We ran r²SCAN+rVV10 with HSE06 band edges on Tc(10-10) [P63/mmc] on a SrBi2Ta2O9(110) [Cmc21] substrate (remark: this method failed a lab check: a barrier's change between two metals on one substrate) and found that its Ec − EF at the interface is 0.29 eV and its EF − Ev at the interface is 3.44 eV.